Simulation summary

Q: What does r²SCAN+D4 give for the (100) facet of francium copper oxide (FrCuO) (Cmcm) (15.2 Å film)?
A: The valence band maximum below the vacuum level is 2.22 eV.

Task: estimate the WC result for a (110)-cut slab of SrSiAs2 (about 10 Å thick (on the ordered crystal's own axes), with Sb for the outermost As).
Answer: valence band maximum below the vacuum level 4.32 eV

Q: What does HISS give for the (11-20) surface of MgCd4S3Se2 (R3m) (8.3 Å film)?
A: The valence band maximum below the vacuum level is 6.79 eV.

Task: estimate the GGA-PBEsol result for the (311) facet of fluorite CaF2 (9.8 Å film).
Answer: valence band maximum below the vacuum level 7.47 eV
As measured, CaF2 (Fm-3m) has an ionisation energy of 11.96 eV (printed as work function, Fermi energy plus half the gap).